First-principles data

formula  space group  system  functional  remark  total spin magnetic moment of the cell [μB]  max. atomic spin moment m_s [μB]
rutile vanadium(IV) oxide  P4_2/mnm  fluorine incorporated on the oxygen sublattice, 25% F doping  HSE06+D3(BJ)-ATM  -  3  1.408
Hf3ZrO8  P-4m2  tantalum incorporated on the hafnium sublattice (site 1 of 2), 8.33% Ta doping  LDA  -  0.911  0.632
molybdomenite (lead(II) selenite)  -  gold incorporated on the lead sublattice, 1 of 6 replaced  LDA  -  0.991  0.456
Be2Zn3Se2Te3  Cm  bismuth incorporated on the tellurium sublattice (site 2 of 3), 1 of 9 replaced  PBE  doubtful: the moment doesn't fit the electron count, so bands are partly filled on this k-mesh  0.556  0.072
sodium lanthanum oxide  I4_1/amd  cadmium incorporated on the sodium sublattice, 1 of 8 replaced  r2SCAN  doubtful  0.098  0.017
InGa3Te4  P3m1  zinc incorporated on the gallium sublattice (site 1 of 3), 1 of 12 replaced  LDA  doubtful  0.000  0.000
Ga10AlInP10As2  P1  neutral As interstitial, 24-atom cell  r2SCAN+D3(BJ)-ATM  doubtful: the moment doesn't fit the electron count, so bands are partly filled on this k-mesh  0.547  0.091
Si6CGe5  Pmm2  B substituting for Si (site 2 of 4), 1 in 12  PBE  doubtful  0.110  0.015